DFT results

Calculations on monoclinic Sc6C2O2N [C2/m] with DFT (PBEsol) yield a phonon-limited resistivity at 300 K along the best direction of 14.07 μΩ cm, a ratio of the highest to the lowest resistivity by direction of 2.21, a phonon-limited resistivity at 77 K by Ziman's formula of 0.76 μΩ cm, a rise of the phonon-limited resistivity with temperature at 300 K of 0.496 % per K, a Drude lifetime of the electrons at 300 K of 28.9 fs and a plasma energy in PBEsol of 2.95 eV.

With DFT (PBEsol), we obtain for tetragonal ScZrN2 [I41/amd] a phonon-limited resistivity at 300 K along the best direction of 10.64 μΩ cm, a ratio of the highest to the lowest resistivity by direction of 1.32, a phonon-limited resistivity at 77 K by Ziman's formula of 0.54 μΩ cm, a rise of the phonon-limited resistivity with temperature at 300 K of 0.491 % per K, a Drude lifetime of the electrons at 300 K of 10.5 fs and a plasma energy in PBEsol of 6.34 eV.

Calculations on Ni6Zn [R-3] with DFT (PBEsol) yield a phonon-limited resistivity at 300 K along the best direction of 3.81 μΩ cm, a mean spin polarisation of a current that phonons alone scatter of 89 %, a size of the mean spin polarisation of a current that phonons alone scatter of 89 % and a largest spin polarisation along any direction of a current that phonons alone scatter of 90 %.

With r2SCAN meta-GGA, we obtain for Ni3ZnGaGe [P-6m2] (spin-orbit: if heavy) a phonon-limited resistivity at 300 K along the best direction of 3.92 μΩ cm, a ratio of the highest to the lowest resistivity by direction of 6.42, a phonon-limited resistivity at 77 K by Ziman's formula in r2SCAN, with any correction for spin-orbit coupling of 1.36 μΩ cm, a rise of the phonon-limited resistivity with temperature at 300 K in r2SCAN, with any correction for spin-orbit coupling of 0.365 % per K, a Drude lifetime of the electrons at 300 K in r2SCAN, with any correction for spin-orbit coupling of 17.3 fs and a plasma energy in r2SCAN, with any correction for spin-orbit coupling of 5.62 eV.

Calculations on KHg [P-1] with DFT (PBEsol) yield a phonon-limited resistivity at 300 K along the best direction of 30.67 μΩ cm, a ratio of the highest to the lowest resistivity by direction of 2.52, a phonon-limited resistivity at 77 K by Ziman's formula of 11.01 μΩ cm, a rise of the phonon-limited resistivity with temperature at 300 K of 0.336 % per K, a Drude lifetime of the electrons at 300 K of 14.4 fs and a plasma energy in PBEsol of 2.74 eV.

With r2SCAN meta-GGA, we obtain for hexagonal Hf3Ti2B8N [P-6m2] a phonon-limited resistivity at 300 K along the best direction of 8.48 μΩ cm, a ratio of the highest to the lowest resistivity by direction of 4.34, a phonon-limited resistivity at 77 K by Ziman's formula in r2SCAN of 0.78 μΩ cm, a rise of the phonon-limited resistivity with temperature at 300 K in r2SCAN of 0.480 % per K, a Drude lifetime of the electrons at 300 K in r2SCAN of 36.8 fs and a plasma energy in r2SCAN of 3.41 eV.

Calculations on VMnFe5Co [C2/m] with DFT (PBEsol) yield a phonon-limited resistivity at 300 K along the best direction of 16.56 μΩ cm, a mean spin polarisation of a current that phonons alone scatter of -6 %, a size of the mean spin polarisation of a current that phonons alone scatter of 6 % and a largest spin polarisation along any direction of a current that phonons alone scatter of 15 %.

With DFT (PBEsol), we obtain for TiV2C3 [P-3m1] a phonon-limited resistivity at 300 K along the best direction of 36.08 μΩ cm, a ratio of the highest to the lowest resistivity by direction of 1.01, a phonon-limited resistivity at 77 K by Ziman's formula of 2.46 μΩ cm, a rise of the phonon-limited resistivity with temperature at 300 K of 0.449 % per K, a Drude lifetime of the electrons at 300 K of 6.6 fs and a plasma energy in PBEsol of 4.53 eV.

With r2SCAN meta-GGA, we obtain for rhombohedral Li2YZr2N4 [R-3m] (spin-orbit: if heavy) a phonon-limited resistivity at 300 K along the best direction of 24.47 μΩ cm, a ratio of the highest to the lowest resistivity by direction of 44.21, a phonon-limited resistivity at 77 K by Ziman's formula in r2SCAN, with any correction for spin-orbit coupling of 2.70 μΩ cm, a rise of the phonon-limited resistivity with temperature at 300 K in r2SCAN, with any correction for spin-orbit coupling of 0.450 % per K, a Drude lifetime of the electrons at 300 K in r2SCAN, with any correction for spin-orbit coupling of 10.7 fs and a plasma energy in r2SCAN, with any correction for spin-orbit coupling of 3.56 eV.

With DFT (PBEsol), we obtain for hexagonal Mg2InB2 [P-6m2] a phonon-limited resistivity at 300 K along the best direction of 6.59 μΩ cm, a ratio of the highest to the lowest resistivity by direction of 4.73, a phonon-limited resistivity at 77 K by Ziman's formula of 1.54 μΩ cm, a rise of the phonon-limited resistivity with temperature at 300 K of 0.386 % per K, a Drude lifetime of the electrons at 300 K of 17.0 fs and a plasma energy in PBEsol of 5.67 eV.

Calculations on orthorhombic LaNiGa2 [Cmcm] with r2SCAN meta-GGA yield a phonon-limited resistivity at 300 K along the best direction of 43.88 μΩ cm, a ratio of the highest to the lowest resistivity by direction of 3.00, a phonon-limited resistivity at 77 K by Ziman's formula in r2SCAN of 13.34 μΩ cm, a rise of the phonon-limited resistivity with temperature at 300 K in r2SCAN of 0.347 % per K, a Drude lifetime of the electrons at 300 K in r2SCAN of 5.1 fs and a plasma energy in r2SCAN of 3.82 eV.

With r2SCAN meta-GGA, we obtain for trigonal Ti3Ag5Au2C2 [P-3m1] a phonon-limited resistivity at 300 K along the best direction of 8.32 μΩ cm, a ratio of the highest to the lowest resistivity by direction of 2.96, a phonon-limited resistivity at 77 K by Ziman's formula in r2SCAN of 1.81 μΩ cm, a rise of the phonon-limited resistivity with temperature at 300 K in r2SCAN of 0.385 % per K, a Drude lifetime of the electrons at 300 K in r2SCAN of 22.1 fs and a plasma energy in r2SCAN of 4.56 eV.

With DFT (PBEsol), we obtain for tetragonal Fe3Co2Al [P4/mmm] a phonon-limited resistivity at 300 K along the best direction of 10.52 μΩ cm, a mean spin polarisation of a current that phonons alone scatter of 69 %, a size of the mean spin polarisation of a current that phonons alone scatter of 69 % and a largest spin polarisation along any direction of a current that phonons alone scatter of 86 %.

Calculations on cubic VFe2Co [F-43m] with DFT (PBEsol) yield a phonon-limited resistivity at 300 K along the best direction of 42.46 μΩ cm, a mean spin polarisation of a current that phonons alone scatter of 23 %, a size of the mean spin polarisation of a current that phonons alone scatter of 23 % and a largest spin polarisation along any direction of a current that phonons alone scatter of 23 %.

With r2SCAN meta-GGA, we obtain for hexagonal MgMo2N3 [P63/mmc] (spin-orbit: if heavy) a phonon-limited resistivity at 300 K along the best direction of 19.13 μΩ cm, a ratio of the highest to the lowest resistivity by direction of 39.57, a phonon-limited resistivity at 77 K by Ziman's formula in r2SCAN, with any correction for spin-orbit coupling of 1.49 μΩ cm, a rise of the phonon-limited resistivity with temperature at 300 K in r2SCAN, with any correction for spin-orbit coupling of 0.476 % per K, a Drude lifetime of the electrons at 300 K in r2SCAN, with any correction for spin-orbit coupling of 12.9 fs and a plasma energy in r2SCAN, with any correction for spin-orbit coupling of 3.66 eV.

Calculations on Li2ScAg11B4 [P-3m1] (spin-orbit: if heavy) with r2SCAN meta-GGA yield a phonon-limited resistivity at 300 K along the best direction of 3.58 μΩ cm, a ratio of the highest to the lowest resistivity by direction of 19.69, a phonon-limited resistivity at 77 K by Ziman's formula in r2SCAN, with any correction for spin-orbit coupling of 0.79 μΩ cm, a rise of the phonon-limited resistivity with temperature at 300 K in r2SCAN, with any correction for spin-orbit coupling of 0.415 % per K, a Drude lifetime of the electrons at 300 K in r2SCAN, with any correction for spin-orbit coupling of 23.3 fs and a plasma energy in r2SCAN, with any correction for spin-orbit coupling of 6.32 eV.

Calculations on trigonal Hf3RuOs2 [P-3m1] with DFT (PBEsol) yield a phonon-limited resistivity at 300 K along the best direction of 4.26 μΩ cm, a ratio of the highest to the lowest resistivity by direction of 1.00, a phonon-limited resistivity at 77 K by Ziman's formula of 0.61 μΩ cm, a rise of the phonon-limited resistivity with temperature at 300 K of 0.365 % per K, a Drude lifetime of the electrons at 300 K of 55.9 fs and a plasma energy in PBEsol of 4.53 eV.

Calculations on CuAl2-type iron distannide with DFT (PBEsol) yield a phonon-limited resistivity at 300 K along the best direction of 32.32 μΩ cm, a size of the mean spin polarisation of a current that phonons alone scatter of 0.00 % and a largest spin polarisation along any direction of a current that phonons alone scatter of 0.00 %.

With r2SCAN meta-GGA, we obtain for orthorhombic Cr2SiB2 [Cmmm] (spin-orbit: if heavy) a phonon-limited resistivity at 300 K along the best direction of 9.22 μΩ cm, a ratio of the highest to the lowest resistivity by direction of 3.05, a phonon-limited resistivity at 77 K by Ziman's formula in r2SCAN, with any correction for spin-orbit coupling of 0.71 μΩ cm, a rise of the phonon-limited resistivity with temperature at 300 K in r2SCAN, with any correction for spin-orbit coupling of 0.481 % per K, a Drude lifetime of the electrons at 300 K in r2SCAN, with any correction for spin-orbit coupling of 32.4 fs and a plasma energy in r2SCAN, with any correction for spin-orbit coupling of 3.10 eV.

Calculations on RbAg2Au3 [Cmmm] with r2SCAN meta-GGA yield a phonon-limited resistivity at 300 K along the best direction of 6.66 μΩ cm, a ratio of the highest to the lowest resistivity by direction of 3.59, a phonon-limited resistivity at 77 K by Ziman's formula in r2SCAN of 2.68 μΩ cm, a rise of the phonon-limited resistivity with temperature at 300 K in r2SCAN of 0.339 % per K, a Drude lifetime of the electrons at 300 K in r2SCAN of 14.8 fs and a plasma energy in r2SCAN of 5.30 eV.

With r2SCAN meta-GGA, we obtain for hexagonal Cs2NaS [P63/mmc] (spin-orbit: if heavy) a phonon-limited resistivity at 300 K along the best direction of 9.45 μΩ cm, a ratio of the highest to the lowest resistivity by direction of 16.08, a phonon-limited resistivity at 77 K by Ziman's formula in r2SCAN, with any correction for spin-orbit coupling of 2.77 μΩ cm, a rise of the phonon-limited resistivity with temperature at 300 K in r2SCAN, with any correction for spin-orbit coupling of 0.347 % per K, a Drude lifetime of the electrons at 300 K in r2SCAN, with any correction for spin-orbit coupling of 85.8 fs and a plasma energy in r2SCAN, with any correction for spin-orbit coupling of 2.04 eV.

With DFT (PBEsol), we obtain for tetragonal ZrSiSe (zirconium silicon selenide) [P4/nmm] a phonon-limited resistivity at 300 K along the best direction of 16.29 μΩ cm, a ratio of the highest to the lowest resistivity by direction of 3.14, a phonon-limited resistivity at 77 K by Ziman's formula of 2.14 μΩ cm, a rise of the phonon-limited resistivity with temperature at 300 K of 0.399 % per K, a Drude lifetime of the electrons at 300 K of 37.8 fs and a plasma energy in PBEsol of 2.48 eV.

With r2SCAN meta-GGA, we obtain for orthorhombic NbSi [Cmcm] a phonon-limited resistivity at 300 K along the best direction of 24.48 μΩ cm.

Calculations on titanium silicocarbide MAX phase with r2SCAN meta-GGA yield a phonon-limited resistivity at 300 K along the best direction of 17.36 μΩ cm, a ratio of the highest to the lowest resistivity by direction of 1.34, a phonon-limited resistivity at 77 K by Ziman's formula in r2SCAN of 1.69 μΩ cm, a rise of the phonon-limited resistivity with temperature at 300 K in r2SCAN of 0.440 % per K, a Drude lifetime of the electrons at 300 K in r2SCAN of 14.1 fs and a plasma energy in r2SCAN of 4.28 eV.